* (11-20)-oriented ordered Ca₂NBr₀.₅I₀.₅ surface in R-3m, d_slab = 5.6 Å: r2SCAN+rVV10+SOC ionization potential 3.2 eV
* (110)-oriented YScN₂ surface in I4₁/amd, d_slab = 16.6 Å: PBEsol ionization potential 3.1 eV
* (110)-oriented CdHg₂Se₂Te surface in Cmc2₁, d_slab = 19.8 Å: r2SCAN+D3(BJ)-ATM ionization potential 5.4 eV
* (010)-oriented CuNbO₃ surface in P-1, d_slab = 18.0 Å: r2SCAN+D3(BJ)-ATM ionization potential 5.4 eV
* BaCaCdAsBi in Cmc21, (010) surface, 9.3 Å film: r2SCAN ionization potential 2.3 eV
* LaTlI in P-3m1, sheet, 1-layer-thick film: LDA ionization potential 4.3 eV
* NaMgSb in P4/nmm, (100) surface, 11.5 Å film: r2SCAN ionization potential 4.4 eV
* Rb₂HfCl₆, (10-11) film, ~12 Å thick ({111} of the parent cubic lattice), outermost Rb replaced by Tl: r2SCAN ionization potential 7.8 eV
* α-CuAlBr4 in P-42c, (101) surface, 10.0 Å film: GAM ionization potential 5.8 eV
* ZnSbI in Cmcm, sheet, layer count 2: r2SCAN+rVV10 ionization potential 5.0 eV
* (100)-oriented RbLi₂F₃ surface in I4/mmm, d_slab = 5.8 Å: WC ionization potential 6.7 eV
* CdZn2SSe2 in I-4m2, (100) surface, 6.0 Å film: HSE06 ionization potential 6.1 eV